| crystal | symmetry | case | method | remark | result |
|---|---|---|---|---|---|
| tetragonal Co$_{3}$Pt | I4/mmm | - | MEAM (force field) | - | V/N 12.5 Å³/atom |
| Ce3FeIn | Pm-3m | - | DFT (PBEsol) | - | V/N 25.0 Å³/atom |
| tetragonal ZrTiGe$_{2}$O$_{8}$ | I-4 | (001)-plane biaxial strain: +2.4% | SevenNet-0 (machine-learned potential) | - | V/N 10.5 Å³/atom |
| C7H4Br2Se | P21/m | - | r2SCAN+D3(BJ)-ATM | doubtful | hole conductivity effective mass (directional harmonic mean) 3.095 m₀ |
| Ti4InAs3 | P63/mmc | +3% biaxial strain in the (11-20) plane | HSE06 hybrid DFT | - | average DOS within approximately ±0.4 eV of the Fermi level 0.456 states/eV per atom |
| cubic TaCoSi | F-43m | - | HSE06 hybrid DFT | - | calculated VBM–CBM gap 1.83 eV |
| tetragonal Co$_{2}$NiIn$_{3}$ | I4/mmm | I4/mmm-type order, 56% pairs of dissimilar atoms | DFT (PBEsol) | - | magnetic moment per atom 0.22 μ_B/atom |
| monoclinic Mn$_{3}$AlTe$_{6}$ | Pm | at 3 GPa | DFT (PBEsol) | - | lattice parameter a 6.719 Å; lattice parameter b 3.874 Å; c-axis length 9.313 Å; mass density 6.703 g/cm³; mean nearest-neighbour distance 2.618 Å; minimum first-shell coordination distance d$_{min}$ of Te 2.543 Å |
| rhombohedral PbCdSTe | R3m | under biaxial strain of +3% in the (0001) plane, other dimensions fixed | DFT (PBEsol) | doubtful: the gap is so narrow that the bands may be crossed or inverted | calculated VBM–CBM gap 0.14 eV |
| tetragonal LiZn$_{2}$AlSe$_{4}$ | I-4 | lattice fixed to that of LiCd$_{2}$AlSe$_{4}$ | HSE06 hybrid DFT | - | calculated direct gap E$_{g}$,dir 2.496 eV; hole conductivity effective mass (directional harmonic mean) 0.505 m₀; modulus of rigidity (Hill average) 22.94 GPa; Hill Young's modulus E$_{H}$ 55.11 GPa; C$_{11}$ 52.53 GPa; C$_{12}$ 19.79 GPa |
| CaPbC2O6 | R-3 | - | r2SCAN meta-GGA | doubtful | electron band mass 1.24 m₀ |
| trigonal Sr$_{3}$ZrTi$_{2}$O$_{9}$ | P-3m1 | - | DFT (PBEsol) | - | V/N 12.6 Å³/atom |